gaseous Mo(allyl)3, name: tris(allyl)molybdenum by binary-encounter-Bethe (BEB) theory on Hartree-Fock orbitals with an ωB97M-V threshold (remark: not checked against measurements; Hartree-Fock's electronic state may differ from DFT's) → electron-impact TICS at 50 eV 26.6 Å², electron-impact TICS at 70 eV 28.0 Å², electron-impact TICS at 100 eV 27.0 Å², electron-impact TICS at 200 eV 21.3 Å², electron-impact TICS at 500 eV 12.4 Å², electron-impact TICS at 1000 eV 7.51 Å²
gaseous Mo(CO)3(PMe3), name: tricarbonyl(trimethylphosphine)molybdenum by binary-encounter-Bethe (BEB) theory on Hartree-Fock orbitals with an ωB97M-V threshold (remark: not checked against measurements; Hartree-Fock's electronic state may differ from DFT's) → electron-impact TICS at 50 eV 23.9 Å², electron-impact TICS at 70 eV 25.6 Å², electron-impact TICS at 100 eV 25.2 Å², electron-impact TICS at 200 eV 20.5 Å², electron-impact TICS at 500 eV 12.2 Å², electron-impact TICS at 1000 eV 7.46 Å²
gaseous AlHPh, name: hydrido(phenyl)aluminium by binary-encounter-Bethe (BEB) theory on Hartree-Fock orbitals with an ωB97M-V threshold (remark: not checked against measurements) → electron-impact TICS at 50 eV 15.8 Å², electron-impact TICS at 70 eV 16.3 Å², electron-impact TICS at 100 eV 15.6 Å², electron-impact TICS at 200 eV 12.0 Å², electron-impact TICS at 500 eV 6.90 Å², electron-impact TICS at 1000 eV 4.15 Å²
gaseous SiCl(NMe2)2, name: chlorobis(dimethylamido)silicon by binary-encounter-Bethe (BEB) theory on Hartree-Fock orbitals with an ωB97M-V threshold (remark: not checked against measurements) → electron-impact TICS at 50 eV 19.9 Å², electron-impact TICS at 70 eV 21.2 Å², electron-impact TICS at 100 eV 20.6 Å², electron-impact TICS at 200 eV 16.2 Å², electron-impact TICS at 500 eV 9.47 Å², electron-impact TICS at 1000 eV 5.72 Å²
gaseous Ru(C6H6), name: (benzene)ruthenium by binary-encounter-Bethe (BEB) theory on Hartree-Fock orbitals with an ωB97M-V threshold (remark: not checked against measurements; Hartree-Fock's electronic state may differ from DFT's) → electron-impact TICS at 50 eV 19.6 Å², electron-impact TICS at 70 eV 20.5 Å², electron-impact TICS at 100 eV 19.8 Å², electron-impact TICS at 200 eV 15.7 Å², electron-impact TICS at 500 eV 9.21 Å², electron-impact TICS at 1000 eV 5.59 Å²
gaseous HfCl2(OMe), name: dichloro(methoxo)hafnium by binary-encounter-Bethe (BEB) theory on Hartree-Fock orbitals with an ωB97M-V threshold (remark: not checked against measurements; Hartree-Fock's electronic state may differ from DFT's) → electron-impact TICS at 50 eV 13.5 Å², electron-impact TICS at 70 eV 14.3 Å², electron-impact TICS at 100 eV 13.9 Å², electron-impact TICS at 200 eV 11.1 Å², electron-impact TICS at 500 eV 6.51 Å², electron-impact TICS at 1000 eV 3.95 Å²
gaseous SnMe2Br, name: bromodimethyltin by binary-encounter-Bethe (BEB) theory on Hartree-Fock orbitals with an ωB97M-V threshold (remark: not checked against measurements) → electron-impact TICS at 50 eV 13.8 Å², electron-impact TICS at 70 eV 14.0 Å², electron-impact TICS at 100 eV 13.2 Å², electron-impact TICS at 200 eV 9.90 Å², electron-impact TICS at 500 eV 5.57 Å², electron-impact TICS at 1000 eV 3.31 Å²
gaseous Ni(C2H4)(CO)2, name: dicarbonyl(ethylene)nickel by binary-encounter-Bethe (BEB) theory on Hartree-Fock orbitals with an ωB97M-V threshold (remark: not checked against measurements; its ionization threshold is unsure; Hartree-Fock's electronic state may differ from DFT's) → electron-impact TICS at 50 eV 10.9 Å², electron-impact TICS at 70 eV 12.4 Å², electron-impact TICS at 100 eV 12.8 Å², electron-impact TICS at 200 eV 11.4 Å², electron-impact TICS at 500 eV 7.43 Å², electron-impact TICS at 1000 eV 4.73 Å²